Computed values

With B2GP-PLYP-D3(BJ)//ωB97X-D3(BJ), we obtain for electron-impact dissociative attachment of HfF₂Cl₂ gas forming HfF₂Cl and Cl⁻ (remark: not checked against measurements) a thermodynamic threshold (T = 0 K) of 1.77 eV.
With ωB97X-D3(BJ), we obtain for gaseous VOBr⁺ (doublet, cation of: bromooxovanadium) a harmonic frequency 1 of 3 (lowest to highest) of 188 cm^-1, a harmonic frequency 2 of 3 (lowest to highest) of 418 cm^-1 and a harmonic frequency 3 of 3 (lowest to highest) of 1213 cm^-1.
With r2SCAN+rVV10, we obtain for vanadium on Mo's site in free-standing monolayer MoS2 (2H) under 2% biaxial compression (remark: such values missed their lab check) a transition level ε(+1/0) measured from the VBM of -0.27 eV, a transition level ε(+1/0) measured down from the CBM of 2.30 eV, an ε(+1/0) − E_vac of -6.37 eV, a transition level ε(0/-1) measured from the VBM of 0.55 eV, a transition level ε(0/-1) measured down from the CBM of 1.47 eV and an ε(0/-1) − E_vac of -5.55 eV.
With r2SCAN+rVV10, we obtain for the reaction Si-O + H2 → Si-H + H-O of one molecule with one Si-O bond in amorphous SiOCN with 11 at.% H (Si₄₀O₄₀N₁₈C₁₀H₁₄ model) (at one 1.68 Å bond picked for a low transition state, with the attacked Si bonded to 2 O, 1 N and 1 C, and the leaving O to 2 Si at an angle of 153° to the bond) (remark: the glass is a bond-switching model) a zero-point contribution to the precursor-state energy (referenced to the gas-phase molecule and pristine glass) of 0.08 eV, a ΔE_ZPE at the TS (vs. free gas + empty glass) of 0.12 eV and a ZPVE contribution to the reaction energy ΔE_r (w.r.t. the gas-phase reactant and guest-free glass) of 0.26 eV.
Calculations on a surface Ge atom (bonded to 3 Ge, and to O of the adsorbate; 0.7 Å below the adsorbate-free surface's top heavy atom) beside intact adsorbed acetic acid on bare (100)-oriented germanium surface with asymmetric dimers in a primitive (2×2) pattern (coverage 0.78 × 10¹⁴ cm⁻²) with r2SCAN+rVV10 yield a shortest Ge-Ge bond distance of 2.46 Å, a longest Ge–Ge bond of 2.57 Å and a d(Ge–O_ads) of 2.04 Å.
Calculations on the reaction Si-F + H2O → Si-OH + HF of one molecule with one Si-F bond in F-doped silicon oxide (SiOF) with 7 at.% F (amorphous Si₃₆F₈O₆₈ model) (for one reaction site picked to give a low-energy product, where F bonded to 1 Si is displaced from Si bonded to 1 F and 3 O, breaking a 1.58 Å bond) with r2SCAN on r2SCAN+rVV10 geometries (remark: not checked against measurements; the glass is a bond-switching model) yield an energy of the pre-reaction complex relative to the gas-phase molecule and the bare glass of -0.39 eV.
With PBE0-D3(BJ)//ωB97X-D3(BJ), we obtain for the gas-phase dissociative ionization e⁻ + NMe2 → MeN=CH2⁺ + H + 2 e⁻ (parent molecule: dimethylaminyl radical) (remark: not checked against measurements) a thermodynamic threshold (T = 0 K) of 10.39 eV.
Calculations on a substrate-free HfO₂ film with a thickness of 12 cation layers, cut parallel to the (100) plane of the polar Pca21 crystal (bulk P ∥ c, clean slab) with r2SCAN+rVV10 (remark: not checked against measurements) yield a surface stress component parallel to the 5.01 Å lattice vector (positive = tensile) of 1.47 N/m, a surface stress f_⊥ (perpendicular to the 5.01 Å cell edge, positive for tension) of 1.21 N/m and an absolute off-diagonal component of the surface stress tensor, with one axis along the 5.01 Å cell edge of 5.83 N/m.
Calculations on hydroxylated wurtzite ZnO(0001) with 5.6 bridging OH per nm², plus 0.9 HCl per nm² adsorbed on it (1.08 nm² surface cell) with HSE06//r2SCAN+rVV10 (remark: a rebuilt layer, which a real surface needn't reach; the polar slab has an unscreened field) yield a change in the vacuum level from the unmodified surface, with potentials aligned deep in the slab of 1.39 eV.
With harmonic transition-state theory on r2SCAN+rVV10//rev-vdW-DF2, we obtain for scission of chemisorbed HF into adsorbed F and H on C54-TiSi₂(111) terminated by Si (remark: the same calculation in rev-vdW-DF2 missed its lab check on barriers) a log10 k_fwd (s⁻¹) at 200 °C of 9.7, a log10 k_fwd (s⁻¹) at 300 °C of 9.9, a log10 k_fwd (s⁻¹) at 400 °C of 10.1, a log10 of the reverse rate coefficient in s⁻¹ per surface site at 300 °C, for unit coverages of the reacting species of 0.0 and a base-10 logarithm of the reactive sticking coefficient at 300 °C of -2.0.
With r²SCAN, we obtain for an O atom (bonded to 2 In and 1 Ga; 3.73 Å from the defect) at an O vacancy (charge +2; the missing O was bonded to 1 In and 2 Ga; nearest metals Ga at 2.0 Å, Ga at 2.1 Å, In at 2.2 Å, Ga at 3.2 Å and In at 3.2 Å) in amorphous indium gallium oxide with an atomic In:Ga ratio of 3:1 (remark: such values missed their lab check; a learned potential made the glass) a ¹⁷O QCC (C_Q) of 4.42 MHz and an electric field gradient asymmetry parameter of 0.20.
With ωB97X-D3(BJ), we obtain for gaseous PbS2⁻ (doublet, anion of: lead disulfide) a distance from the lead centre to a ligand sulfur atom of 2.362 Å and a S–Pb–S angle of 129 °.
Calculations on a Zn atom (bonded to 2 Cl, and to 2 O of the surface) of intact adsorbed ZnCl2 on bare non-crystalline InGaZnO₄ (coverage 0.86 × 10¹⁴ cm⁻²) with PBEsol ΔSCF on r2SCAN+rVV10 geometries (remark: not checked against measurements; one small patch, and a learned potential made the glass) yield a ΔE_B(Zn 2p3/2) relative to Zn bound to 2 Cl in ZnCl₂(g) of -2.47 eV.
With RPBE//rev-vdW-DF2, we obtain for decomposition of adsorbed CH₂CHCHCCHCH to adsorbed CHCHCCHCH and adsorbed CH₂ on the Cu(111) surface (remark: the saddle has no imaginary mode on a rigid slab) an activation barrier relative to the adsorbed reactant of 1.63 eV.
Calculations on the gas-phase ion-pair formation e⁻ + MoClBr → MoCl⁺ + Br⁻ + e⁻ with PBE0-D3(BJ)//ωB97X-D3(BJ) (remark: not checked against measurements) yield a thermodynamic threshold (T = 0 K) of 8.19 eV.
With r²SCAN, we obtain for interstitial As in α-aluminum oxide (R-3c) (lowest-energy structure on the migration pathway) (remark: not checked against measurements) a ΔV_rel (q = -1, E_F = E_V) of 27.4 Å^3 and a relaxation volume of the defect with charge -1, electron chemical potential at the CBM of 19.5 Å^3.
With ωB97X-D3(BJ), we obtain for gaseous AlO(OH)⁻ (doublet, anion of: hydroxooxoaluminium) a shortest central atom–ligand distance d(Al–O) of 1.642 Å, a largest Al–O separation between centre and ligand of 1.770 Å and an O–Al–O angle of 128 °.
Calculations on an isolated neutral Cr–In atom pair (sign convention: + for a positive In end, state: lowest found) with scalar-relativistic r2SCAN yield an electric dipole moment μ(r = 2 Å) of -1.36 D, an electric dipole moment μ(r = 2.2 Å) of -1.60 D, an electric dipole moment μ(r = 2.4 Å) of -0.88 D and an electric dipole moment μ(r = 2.6 Å) of -0.89 D.
With CCSD(T)//ωB97X-D3(BJ), we obtain for the gas-phase dissociative ionization e⁻ + SF2Cl → SFCl + F⁺ + 2 e⁻ (remark: not checked against measurements) a thermodynamic threshold (T = 0 K) of 19.33 eV.
Calculations on ring-opening reaction of cyclo[CCCH₂CH₂CHCCH₂CH]* to adsorbed CCH₂CH₂CHCCH₂CHC over Ir(211) with optB88-vdW//rev-vdW-DF2 (remark: the same calculation in rev-vdW-DF2 missed its lab check) yield an activation barrier relative to the adsorbed reactant of 0.93 eV.
With PW6B95-D3(BJ)//ωB97X-D3(BJ), we obtain for the gas-phase protolysis Al(CH3)3 + H2O2 → Al(CH3)2(OOH) + CH4 (remark: the same calculation in ωB97M-V missed its lab check on activation energies) an activation enthalpy ΔH‡ at 298 K for the singlet pathway from isolated reactants of -8.8 kJ mol⁻¹.
Calculations on the reaction Si-O + HF → Si-F + H-O of one molecule with one Si-O bond in H-free a-SiO_xC_y with 9 at.% C (cell composition Si₄₂C₁₀O₆₄) (a single 1.7 Å bond, picked for its low TS energy, between the attacked Si (bound to 3 O, 1 C) and the leaving O (bound to 2 Si, bond angle 125°)) with rev-vdW-DF2 on r2SCAN+rVV10 geometries (remark: the same calculation in r2SCAN+rVV10 missed its lab check on reaction energies; the glass is a bond-switching model) yield a net reaction energy E_rxn (reference: molecule in vacuum and empty glass matrix, negative values favorable) of -1.42 eV.
With r2SCAN+rVV10, we obtain for Ca-Ta co-doped h-BN-like GaN (4.17% Ca, 2.08% Ta of cation sites), constrained to be planar (unstressed, disorder represented by a single Ga₄₅Ca₂TaN₄₈ quasirandom cell) an effective CN of Ga of 3.6, a mean bond length at Ga sites of 1.950 Å, an effective CN of Ca of 4.6, a mean bond length at Ca sites of 2.242 Å, an effective CN of Ta of 4.2 and a mean bond length at Ta sites of 1.986 Å.
With r2SCAN+rVV10, we obtain for atomic N adsorbed on 4H-SiC(0001), with one OH on each top Si atom (coverage of 1.02 × 10¹⁴ cm⁻²) (remark: an idealized termination; at best metastable, as a reacted form is lower in r2SCAN+rVV10) a net QTAIM charge of the adsorbate of 0.00 e, a vacuum level shift upon adsorption of 0.02 eV and an adsorbate spin magnetic moment from Hirshfeld partitioning (absolute value) of 2.93 μ_B.